First-principles data

Q: What does rev-vdW-DF2 give for an ordered monolayer of the carboxylic acid C11H5F17O2 (R-COOH → RCOO* + ½ H2, R = 1H,1H,2H,2H-perfluorodecyl) on (111) face of bare rhodium (areal density 2.68 nm⁻², 1-molecule supercell) (remark: this kind of calculation missed its lab check; such tilts were far too large)?
A: The chain tilt angle from the surface normal is 48 deg.

Q: What does rev-vdW-DF2 give for an ordered monolayer of the alcohol C4H10O (R-OH → RO* + ½ H2, R = butyl) on (111) face of bare gold (areal density 4.58 nm⁻², 1-molecule supercell) (remark: this kind of calculation missed its lab check; such tilts were far too large; without the herringbone reconstruction)?
A: The chain tilt angle from the surface normal is 41 deg.

Q: What does rev-vdW-DF2 give for an ordered monolayer of the thiol C6H6S (R-SH → RS* + ½ H2, R = phenyl) on bare WC(0001), ending in W (areal density 3.42 nm⁻², 1-molecule supercell) (remark: this kind of calculation missed its lab check; such tilts were far too large; a ring has leant over, and binds through its carbons)?
A: The chain tilt angle from the surface normal is 66 deg.

Q: What does rev-vdW-DF2 give for an ordered monolayer of the alkyne C14H26 (R-C≡CH → RCC* + ½ H2, R = dodecyl) on bare Ni(111) (3.85 molecules per nm², 1 per cell) (remark: this kind of calculation missed its lab check; such tilts were far too large)?
A: The chain tilt angle from the surface normal is 46 deg.

Q: What does rev-vdW-DF2 give for an ordered monolayer of the sulfonic acid C18H38O3S (R-SO3H → RSO3* + H*, R = octadecyl, H* on a surface anion) on bare wurtzite ZnO(10-10) (2.98 molecules per nm², 1 per cell) (remark: this kind of calculation missed its lab check; such tilts were far too large)?
A: The chain tilt angle from the surface normal is 56 deg.

Q: What does rev-vdW-DF2 give for an ordered monolayer of the phosphonic acid C18H39O3P (R-PO(OH)2 → RPO3H* + H*, R = octadecyl, H* on a surface anion) on bare tetragonal SrTiO3(001), SrO-ended (areal density 3.3 nm⁻², 1-molecule supercell) (remark: this kind of calculation missed its lab check; such tilts were far too large; protons moved, so the layer isn't quite the equation's product; includes a rearrangement of the surface)?
A: The chain tilt angle from the surface normal is 55 deg.

Task: estimate the rev-vdW-DF2 result for an ordered monolayer of the phosphonic acid C11H25O3P (R-PO(OH)2 → RPO3H* + ½ H2, R = undecyl) on (111) face of bare silver (areal density 4.63 nm⁻², 1-molecule supercell) (remark: this kind of calculation missed its lab check; such tilts were far too large).
Answer: chain tilt angle from the surface normal 38 deg

Q: What does rev-vdW-DF2 give for an ordered monolayer of the sulfonic acid C18H38O3S (R-SO3H → RSO3* + ½ H2, R = octadecyl) on bare W(110) (3.54 molecules per nm², 1 per cell) (remark: this kind of calculation missed its lab check; such tilts were far too large)?
A: The chain tilt angle from the surface normal is 52 deg.